First-principles data

1. amorphous In-Ga-Zn oxide (In:Ga:Zn = 1:3:6), O atom (bonded to 2 In and 2 Zn; 2.67 Å from the defect) at an O vacancy (charge 0; the missing O was bonded to 3 In and 1 Zn; nearest metals In at 2.0 Å, Zn at 2.4 Å, In at 2.5 Å, In at 2.5 Å and In at 3.0 Å): r2SCAN (remark: such values missed their lab check; a learned potential made the glass; it may ionize in a larger cell) C_Q(¹⁷O) -1.86 MHz, electric field gradient asymmetry parameter 0.52
2. amorphous Ga-Zn oxide (Ga:Zn = 2:1), O atom (bonded to 2 Ga and 1 Zn; 3.51 Å from the defect) at interstitial H (charge -1; as H on metal; nearest metals Ga at 1.6 Å, Ga at 3.3 Å, Ga at 3.4 Å, Ga at 3.5 Å and Ga at 3.5 Å): HSE06 on r2SCAN geometries (remark: such values missed their lab check; a learned potential made the glass; usually not the lowest form at this charge) C_Q(¹⁷O) 5.35 MHz
3. a-Ga₂O₃, O atom (bonded to 3 Ga; 2.67 Å from the defect) at an O vacancy with one H 2.4 Å away (charge -1; as H on metal; the missing O was bonded to 4 Ga; the metals nearest to the vacant site are Ga at 1.2 Å, Ga at 1.5 Å, Ga at 3.2 Å, Ga at 3.4 Å and Ga at 3.4 Å): LAK on r2SCAN geometries (remark: such values missed their lab check; a learned potential made the glass; metals trap two of the electrons) C_Q(¹⁷O) 7.02 MHz
4. amorphous In-Zn-O with In:Zn = 1:3, O atom (bonded to 1 In and 3 Zn; to 4 Zn without the defect; 3.24 Å from the defect) at interstitial H (charge -1; as a hydroxyl; nearest metals Zn at 2.2 Å, Zn at 2.4 Å, Zn at 2.5 Å, Zn at 2.5 Å and Zn at 2.6 Å): HSE06 on r2SCAN geometries (remark: such values missed their lab check; a learned potential made the glass; it may ionize in a larger cell; metals trap two of the electrons, and in HSE06 such forms are almost never as stable as charge +1; the sign means little, as η is near 1) C_Q(¹⁷O) -2.21 MHz
5. amorphous InGaZnO_x (In/Ga/Zn molar ratio 2/1/1), O atom (bonded to 3 In and 1 Ga; 2.93 Å from the defect) at interstitial H (charge -1; as H on metal; nearest metals In at 1.8 Å, In at 2.1 Å, In at 2.8 Å, Ga at 3.1 Å and In at 3.2 Å): HSE06 on r2SCAN geometries (remark: such values missed their lab check; a learned potential made the glass; usually not the lowest form at this charge) C_Q(¹⁷O) -2.01 MHz
6. amorphous In-Ga-Zn oxide (In:Ga:Zn = 2:1:3), O atom (bonded to 2 In, 1 Ga and 1 Zn at 1.88 to 2.38 Å), defect-free, quenched sample 7: r2SCAN (remark: such values missed their lab check; a learned potential made the glass) C_Q(¹⁷O) 2.28 MHz, electric field gradient asymmetry parameter 0.22
7. amorphous Ga-Zn oxide (Ga:Zn = 5:1), O atom (bonded to 2 Ga and 1 Zn at 1.85 to 1.94 Å), defect-free, quenched sample 5: r2SCAN (remark: such values missed their lab check; a learned potential made the glass) C_Q(¹⁷O) 6.67 MHz, electric field gradient asymmetry parameter 0.26
8. amorphous In-Ga oxide (In:Ga = 1:5), O atom (bonded to 3 Ga; 2.99 Å from the defect) (the lower in coupling of 2 such) at an O vacancy holding one H (charge +1; as H on metal; the missing O was bonded to 1 In and 2 Ga; nearest metals Ga at 2.0 Å, In at 2.1 Å, Ga at 3.0 Å, Ga at 3.1 Å and Ga at 3.6 Å): HSE06 on r2SCAN geometries (remark: such values missed their lab check; a learned potential made the glass) C_Q(¹⁷O) 5.25 MHz
9. amorphous In-Ga-O with In:Ga = 1:1, O atom (bonded to 4 In; 3.61 Å from the defect) at an O vacancy with one H 4.3 Å away (charge -1; as H on metal; the missing O was bonded to 1 In and 2 Ga; the metals nearest to the vacant site are Ga at 1.6 Å, Ga at 1.7 Å, In at 1.8 Å, Ga at 2.7 Å and Ga at 4.2 Å): r2SCAN (remark: such values missed their lab check; a learned potential made the glass; metals trap two of the electrons, and in HSE06 such forms are almost never as stable as charge +1) C_Q(¹⁷O) -0.91 MHz, electric field gradient asymmetry parameter 0.84
10. amorphous In-Ga-Zn oxide (In:Ga:Zn = 1:4:1), O atom (bonded to 3 Ga and 1 Zn; 2.95 Å from the defect) at an O vacancy (charge 0; the missing O was bonded to 2 Ga; nearest metals Ga at 1.7 Å, Ga at 1.7 Å, Zn at 2.7 Å, Ga at 2.9 Å and Zn at 3.1 Å): HSE06 on r2SCAN geometries (remark: such values missed their lab check; a learned potential made the glass; the sign means little, as η is near 1) C_Q(¹⁷O) 1.80 MHz
11. amorphous In-Ga-Zn oxide (In:Ga:Zn = 5:1:3), O atom (bonded to 4 In; 3.62 Å from the defect) at interstitial H (charge +1; as a hydroxyl; nearest metals Zn at 2.6 Å, In at 2.6 Å, In at 2.7 Å, In at 2.7 Å and In at 2.8 Å): LAK on r2SCAN geometries (remark: such values missed their lab check; a learned potential made the glass) C_Q(¹⁷O) 3.42 MHz
12. a-In₂O₃, O atom (bonded to 4 In; 2.80 Å from the defect) at an O vacancy with one H 2.1 Å away (charge -1; as H on metal; the missing O was bonded to 3 In; the metals nearest to the vacant site are In at 1.6 Å, In at 1.8 Å, In at 2.1 Å, In at 3.6 Å and In at 3.8 Å): r2SCAN (remark: such values missed their lab check; a learned potential made the glass; it may ionize in a larger cell; metals trap two of the electrons, and in HSE06 such forms are almost never as stable as charge +1) C_Q(¹⁷O) 2.24 MHz, electric field gradient asymmetry parameter 0.17
13. amorphous InGaZnO_x (In/Ga/Zn molar ratio 2/3/1), O atom (bonded to 2 In and 2 Ga; to 1 In and 2 Ga without the defect; 3.63 Å from the defect) at interstitial H (charge -1; as a hydroxyl; nearest metals In at 2.3 Å, Ga at 2.5 Å, Ga at 2.6 Å, Ga at 2.7 Å and Zn at 3.0 Å): r2SCAN (remark: such values missed their lab check; a learned potential made the glass; metals trap two of the electrons, and in HSE06 such forms are almost never as stable as charge +1; includes a lasting rearrangement of the glass) C_Q(¹⁷O) 2.72 MHz, electric field gradient asymmetry parameter 0.25
14. amorphous Ga-Zn-O with Ga:Zn = 1:1, O atom (bonded to 1 Ga and 2 Zn; 3.28 Å from the defect) at interstitial H (charge -1; as a hydroxyl; nearest metals Zn at 2.5 Å, Ga at 2.5 Å, Zn at 2.5 Å, Ga at 2.6 Å and Ga at 3.0 Å): r2SCAN (remark: such values missed their lab check; a learned potential made the glass; metals trap two of the electrons; includes a lasting rearrangement of the glass) C_Q(¹⁷O) 5.05 MHz, electric field gradient asymmetry parameter 0.37
15. amorphous In-Zn oxide (In:Zn = 1:1), O atom (bonded to 3 In and 1 Zn; 3.93 Å from the defect) at an O vacancy holding two H (charge +2; as one H on metal and a hydroxyl; the missing O was bonded to 3 In and 1 Zn; nearest metals Zn at 1.8 Å, In at 2.2 Å, In at 2.3 Å, In at 2.8 Å and In at 3.0 Å): r2SCAN (remark: such values missed their lab check; a learned potential made the glass) C_Q(¹⁷O) 2.65 MHz, electric field gradient asymmetry parameter 0.43
16. amorphous In-Ga-O with In:Ga = 3:1, O atom (bonded to 3 In; 3.32 Å from the defect) at an O vacancy holding two H (charge +2; as one H on metal and a hydroxyl; the missing O was bonded to 2 In and 2 Ga; nearest metals Ga at 1.8 Å, In at 2.4 Å, Ga at 2.4 Å, In at 2.4 Å and Ga at 3.4 Å): LAK on r2SCAN geometries (remark: such values missed their lab check; a learned potential made the glass; the sign means little, as η is near 1) C_Q(¹⁷O) 3.52 MHz
17. amorphous InGaZnO4 of low density (4.75 g/cm³), O atom (bonded to 2 In and 1 Ga; 3.83 Å from the defect) at an O vacancy holding one H (charge -1; as H on metal; the missing O was bonded to 3 In; nearest metals In at 1.7 Å, In at 1.7 Å, In at 2.2 Å, Zn at 3.1 Å and Zn at 3.3 Å): r2SCAN (remark: such values missed their lab check; a learned potential made the glass; it may ionize in a larger cell; metals trap two of the electrons, and in HSE06 such forms are almost never as stable as charge +1) C_Q(¹⁷O) -4.00 MHz, electric field gradient asymmetry parameter 0.65
18. amorphous In-Zn-O with In:Zn = 1:5, O atom (bonded to 4 Zn; 2.98 Å from the defect) (the lower in coupling of 2 such) at interstitial H (charge -1; as a hydroxyl; nearest metals Zn at 2.3 Å, Zn at 2.5 Å, Zn at 2.5 Å, Zn at 2.5 Å and In at 2.8 Å): LAK on r2SCAN geometries (remark: such values missed their lab check; a learned potential made the glass; it may ionize in a larger cell; metals trap two of the electrons, and in HSE06 such forms are almost never as stable as charge +1; includes a lasting rearrangement of the glass) C_Q(¹⁷O) -2.77 MHz
19. amorphous In-Ga-Zn oxide (In:Ga:Zn = 5:1:6), O atom (bonded to 2 In and 2 Zn at 1.99 to 2.31 Å), defect-free, quenched sample 6: r2SCAN (remark: such values missed their lab check; a learned potential made the glass) C_Q(¹⁷O) 5.91 MHz, electric field gradient asymmetry parameter 0.15
20. amorphous In-Ga-Zn oxide (In:Ga:Zn = 10:1:1), O atom (bonded to 3 In and 1 Ga; to 4 In without the defect; 2.27 Å from the defect) at an O vacancy holding two H (charge 0; as two H on metals; the missing O was bonded to 2 Ga and 1 Zn; nearest metals Ga at 1.6 Å, Ga at 2.1 Å, Zn at 2.1 Å, Ga at 3.2 Å and In at 3.5 Å): HSE06 on r2SCAN geometries (remark: such values missed their lab check; a learned potential made the glass; includes a lasting rearrangement of the glass) C_Q(¹⁷O) -2.79 MHz
21. amorphous In-Zn-O with In:Zn = 2:1, O atom (bonded to 2 In and 1 Zn; 2.69 Å from the defect) at an O vacancy with one H 2.5 Å away (charge -1; as H on metal; the missing O was bonded to 4 In; the metals nearest to the vacant site are In at 1.6 Å, In at 1.9 Å, In at 2.4 Å, In at 2.6 Å and Zn at 3.6 Å): HSE06 on r2SCAN geometries (remark: such values missed their lab check; a learned potential made the glass; it may ionize in a larger cell; metals trap two of the electrons, and in HSE06 such forms are almost never as stable as charge +1) C_Q(¹⁷O) 4.85 MHz
22. amorphous In-Zn-O with In:Zn = 1:2, O atom (bonded to 1 In and 2 Zn; 3.81 Å from the defect) at an O vacancy (charge +2; the missing O was bonded to 2 In and 2 Zn; nearest metals In at 2.2 Å, Zn at 2.2 Å, In at 2.3 Å, Zn at 2.8 Å and Zn at 3.4 Å): LAK on r2SCAN geometries (remark: such values missed their lab check; a learned potential made the glass) C_Q(¹⁷O) 4.16 MHz
23. amorphous Ga-Zn-O with Ga:Zn = 1:2, O atom (bonded to 2 Ga and 1 Zn; 3.05 Å from the defect) at interstitial H (charge +1; as a hydroxyl; nearest metals Zn at 2.3 Å, Zn at 2.5 Å, Ga at 2.6 Å, Zn at 2.8 Å and Ga at 2.9 Å): LAK on r2SCAN geometries (remark: such values missed their lab check; a learned potential made the glass; includes a lasting rearrangement of the glass) C_Q(¹⁷O) 4.64 MHz
24. amorphous InGaZnO_x (In/Ga/Zn molar ratio 1/3/2), O atom (bonded to 1 In and 3 Zn at 1.94 to 2.17 Å), defect-free, quenched sample 8: r2SCAN (remark: such values missed their lab check; a learned potential made the glass) C_Q(¹⁷O) -2.66 MHz, electric field gradient asymmetry parameter 0.49
25. amorphous Ga-Zn-O with Ga:Zn = 1:5, O atom (bonded to 4 Zn; 3.24 Å from the defect) at an O vacancy (charge 0; the missing O was bonded to 4 Zn; nearest metals Zn at 1.6 Å, Zn at 1.7 Å, Zn at 1.7 Å, Zn at 2.0 Å and Zn at 3.1 Å): HSE06 on r2SCAN geometries (remark: such values missed their lab check; a learned potential made the glass) C_Q(¹⁷O) 2.27 MHz
26. amorphous In-Zn-O with In:Zn = 5:1, O atom (bonded to 3 In; to 4 In without the defect; 3.39 Å from the defect) at an O vacancy (charge +2; the missing O was bonded to 3 In and 1 Zn; nearest metals Zn at 1.3 Å, In at 2.3 Å, In at 2.4 Å, In at 2.9 Å and Zn at 3.2 Å): r2SCAN (remark: such values missed their lab check; a learned potential made the glass; includes a lasting rearrangement of the glass) C_Q(¹⁷O) 3.08 MHz, electric field gradient asymmetry parameter 0.85
27. amorphous In-Ga-Zn oxide (In:Ga:Zn = 1:2:1), O atom (bonded to 1 In and 2 Ga; to 1 In, 2 Ga and 1 Zn without the defect; 2.65 Å from the defect) at interstitial H (charge -1; as a hydroxyl; nearest metals Zn at 2.5 Å, Zn at 2.5 Å, Ga at 2.6 Å, Ga at 2.6 Å and Ga at 2.9 Å): HSE06 on r2SCAN geometries (remark: such values missed their lab check; a learned potential made the glass; metals trap two of the electrons, and in HSE06 such forms are almost never as stable as charge +1; includes a lasting rearrangement of the glass) C_Q(¹⁷O) -5.25 MHz
28. amorphous InGaZnO_x (In/Ga/Zn molar ratio 3/1/1), O atom (bonded to 2 In and 2 Ga; to 2 In and 1 Ga without the defect; 3.65 Å from the defect) at an O vacancy (charge +2; the missing O was bonded to 2 In and 1 Ga; nearest metals Ga at 1.7 Å, In at 2.1 Å, In at 2.3 Å, In at 3.2 Å and Ga at 3.3 Å): r2SCAN (remark: such values missed their lab check; a learned potential made the glass) C_Q(¹⁷O) 4.34 MHz, electric field gradient asymmetry parameter 0.39
29. amorphous In-Ga-Zn oxide (In:Ga:Zn = 3:2:1), O atom (bonded to 4 In at 2.07 to 2.32 Å), defect-free, quenched sample 3: r2SCAN (remark: such values missed their lab check; a learned potential made the glass) C_Q(¹⁷O) 2.66 MHz, electric field gradient asymmetry parameter 0.55
30. amorphous In-Ga-Zn oxide (In:Ga:Zn = 1:1:2), O atom (bonded to 2 In and 2 Zn; 2.94 Å from the defect) at interstitial H (charge -1; as H on metal; nearest metals Ga at 1.7 Å, In at 1.9 Å, Zn at 2.8 Å, Zn at 2.9 Å and Zn at 3.2 Å): r2SCAN (remark: such values missed their lab check; a learned potential made the glass; usually not the lowest form at this charge) C_Q(¹⁷O) -2.44 MHz, electric field gradient asymmetry parameter 0.51
31. amorphous In-Ga-O with In:Ga = 2:1, O atom (bonded to 1 In and 2 Ga; 2.85 Å from the defect) at interstitial H (charge -1; as H on metal; nearest metals In at 1.8 Å, In at 2.0 Å, In at 2.1 Å, Ga at 3.2 Å and In at 3.5 Å): r2SCAN (remark: such values missed their lab check; a learned potential made the glass; usually not the lowest form at this charge) C_Q(¹⁷O) 4.83 MHz, electric field gradient asymmetry parameter 0.46
32. amorphous In-Ga oxide (In:Ga = 1:2), O atom (bonded to 3 Ga at 1.82 to 2.06 Å), defect-free, quenched sample 6: r2SCAN (remark: such values missed their lab check; a learned potential made the glass; the sign means little, as η is near 1) C_Q(¹⁷O) -4.94 MHz, electric field gradient asymmetry parameter 0.96